Computed values

Formula, Space group, System, Method, Remark, Result
VTaN, No. 156, -, GGA-PBEsol, -, N(E) within ~0.2 eV of EF 0.459 states/eV per atom; ⟨vF⟩ 4.780 10⁵ m/s; modulus of rigidity (Hill average) 139.6 GPa; Hill-averaged Young's modulus 356.6 GPa; elastic constant C11 488.2 GPa; elastic constant C12 127.6 GPa
Pd5Sn, C2/m, "Pt substituting for Pd (site 3 of 3), 1 in 30", r²SCAN, -, cell parameter a 8.678 Å; length of lattice vector b 4.039 Å; cell length c 5.581 Å; mean dopant–neighbour distance over the 12 closest atoms 2.811 Å; change in average atomic volume 0.077 %
InGaAl2P4, I-42m, "(100) surface, 13.9 Å film", LDA, -, conduction band minimum below the vacuum level 4.32 eV
MoCs2Cl4Br2, No. 139, -, r²SCANh, doubtful, calculated largest spacing between adjacent energy levels near the Fermi level 1.111 eV
Cu3FeSb4Te4, No. 6, -, GGA-PBEsol, not the ground state, ΔH_mix relative to CuSbTe (Pnma) and FeSbTe (Pnma) 0.220 meV atom⁻¹; VRH Poisson's ratio 0.336; vL (polycrystal) 3.510 km s⁻¹; aggregate shear-wave velocity VS 1.745 km s⁻¹; Debye temperature from elastic constants 193.0 K
Sc3In2Te6, C2/m, "Bi substituting for In, 1 in 6", GGA-PBEsol, -, substitution energy 0.52 eV
Ru2CoIr12, No. 87, -, GGA-PBEsol, -, N(E) within ~0.4 eV of EF 0.978 states/eV per atom; spin polarization P close to the Fermi level -0.97 %; largest atomic spin magnetic moment 0.758 μ_B; ΔH_mix relative to Ir4Co (I4/m) and Ir4Ru (I4/m) 4.347 meV atom⁻¹
PdAgTl2Cl6, Fm-3m, "neutral Ag vacancy, 40-atom cell, from the pure elements", GGA-PBEsol, -, formation energy E_f 0.21 eV
Lu2GaInO6, No. 12, -, MACE-MPA-0 (machine-learned potential), -, aggregate shear-wave velocity VS 2.764 km s⁻¹; Debye temperature from elastic constants 408.5 K
Ga2InAs2Sb(100), No. 119, 6.3 Å thick layer, HSE12, -, valence band maximum below the vacuum level 5.14 eV
Y2MgS4, No. 36, "neutral missing yttrium atom (VY) (6-fold site), 28 atoms per supercell, pure elements as reference", r²SCAN, doubtful: it includes the strain energy of another functional's geometry, formation energy E_f 9.74 eV
D019 Ir3W(0001), -, 4.4 Å thick layer, optB88-vdW, -, N(E) within ~0.2 eV of EF 1.196 states/eV per atom
Ca2MgCu3As4, C222, "Co substituting for Cu (4-fold site), 1 in 9", GGA-PBEsol, -, substitution energy 0.82 eV
SiBi3O7, No. 173, -, GGA-PBEsol, -, N(E) within ~0.4 eV of EF 0.404 states/eV per atom
cadmium diiodide, -, "silver-on-cadmium substitution (AgCd) in a sheet, 1/16 substitution", HSE, -, conduction band minimum below the vacuum level 6.32 eV
Sn4GeS5Se5, -, "neutral Se-on-S antisite (site 4 of 5) in a sheet, 30-atom cell", r²SCAN+rVV10, doubtful, conduction band minimum below the vacuum level 5.61 eV